Simulation summary

[r²SCAN-D4//ωB97X-D3(BJ)] gas-phase ion-pair formation e⁻ + ZnEtI → ZnI⁻ + C2H5⁺ + e⁻ (remark: not checked against measurements): thermochemical threshold at 0 K = 8.67 eV
[HSE06 ΔSCF on r²SCAN geometries] amorphous In-Ga-Zn-O (In:Ga:Zn = 1:4:1), O atom (neighbours Ga at 1.91 Å (which has 5 O), Ga at 1.98 Å (6 O), In at 2.13 Å (5 O); 2.95 Å from the defect) at an O vacancy holding one H (charge -1; as H on metal; the missing O was bonded to 3 Ga; nearest metals Ga at 1.8 Å, Ga at 2.2 Å, Ga at 2.4 Å, Ga at 2.8 Å and Zn at 3.2 Å) (remark: not checked against measurements; a learned potential made the glass; it may ionize in a larger cell; metals trap two of the electrons, and in HSE06 such forms are almost never as stable as charge +1; without the cell's charged background, about 0.2 eV higher per unit of positive charge): O 1s chemical shift in binding energy, referenced to the average of all O sites in the defect-free film = -0.42 eV
[DFT (LDA)] (Bi, Li) co-doped SrTiO3 perovskite (1 Bi and 1 Li on Sr sites per 4 f.u.), lowest-energy configuration found, zero stress, space group Pm, pseudocubic axes with a ≤ b ≤ c (remark: the same calculation in r2SCAN+rVV10 missed its lab check; the cell is polar, so this may be a frozen ferroelectric's response; omits the quantum motion that keeps real SrTiO3 non-polar): soft-mode wavenumber along a = 82 1/cm, b-axis soft-mode frequency = 80 1/cm, ω_soft (E ∥ c) = 80 1/cm, a-axis soft-mode contribution normalized to the a-axis ionic dielectric constant = 0.23, soft-mode fraction of the ionic dielectric constant along b = 0.12, Δε_soft/ε_ion along c = 0.36
[ωB97M-V//PBE0-D3(BJ)] gas-phase reaction Al(CH3CH(CH3)O)(C2H5)2 → Al(C2H5)2(CH3) + CH3CHO (remark: not checked against measurements): reaction enthalpy at 298 K = 176.8 kJ/mol